Formula; Symmetry; Theory; Remark; Result; lab value
m-hafnium(IV) oxide; -; an optimally tuned hybrid (PBE-based); -; "tuned fraction of short-range exact exchange 26.7 %; spread of the Wannier function used for tuning 1.07 Å²"; -
hexagonal Br1 Li2 Nb1 Se2; No. 194; HSE06+D3; -; "calculated E_g (direct) 1.65 eV; crystallographic density D_x 5.60 g cm⁻³; energy relative to competing phases 30 meV atom⁻¹"; -
tetragonal Cr1 Fe1 Si2 Y1; No. 119; r2SCAN; -; "crystallographic density D_x 5.30 g cm⁻³; cohesive energy of the solid 4.86 eV per atom; density of states at the Fermi energy 0.39 per eV per atom"; -
tetragonal bismuth oxytelluride; No. 139; r2SCAN+rVV10; -; net magnetization 0.00 μ_B/atom; -
cubic Ca1 K1 P1; No. 216; r2SCAN+rVV10; -; "crystallographic density D_x 2.00 g cm⁻³; energy relative to competing phases 183 meV atom⁻¹; cohesive energy of the solid 3.01 eV per atom"; -
monoclinic Cd2 O6 Tc1 V1; No. 14; r2SCAN+U; -; "maximum local magnetic moment 1.60 Bohr magnetons; J_s 0.00 T; energy advantage of parallel spin alignment over the best alternative arrangement -31 meV per magnetic atom"; -
tetragonal germanium(II) fluoride; No. 92; PBE; -; "crystallographic density D_x 3.24 g cm⁻³; energy relative to competing phases -28 meV atom⁻¹; cohesive energy of the solid 4.11 eV per atom"; "GeF2 (P212121): cohesive energy 4.19 eV per atom (heats of formation); GeF2 (orthorhombic, P212121): density 3.64 g/cm³ (298 K)"
tetragonal Ce3 N6 Ta2; No. 139; r2SCAN; the magnetic order is undecided; net magnetization 0.28 μ_B/atom; -
Heusler YAu₂In; -; PBE; -; "modulus of rigidity 22 GPa; Young's modulus 60 GPa"; -
(P3N3Br2Cl4)(Br2); Cm; PBE0; -; PBE0 band gap 4.53 eV; -
hexagonal C1 Cu3 Re4; No. 187; r2SCAN; -; "modulus of rigidity 112 GPa; Young's modulus 293 GPa"; -
monoclinic H2 O1 Si2; No. 8; PBE; -; enthalpy of formation -0.56 eV per atom; -